Simulation summary

With HSE06 hybrid DFT, we obtain for an As atom (bonded to 1 Al at 2.33 Å and 2 Ga at 2.38 to 2.41 Å; 3.8 Å from the defect's centre; 1.1 Å into the GaAs from the interface) at an As dangling bond (backed by two Ga) (charge -1; 0.5 Å into the GaAs from the interface) in a stack of Al2O3 on As-terminated GaAs(001) (remark: one small model of the interface) a q_As (IAO, ground state) of -0.34 e.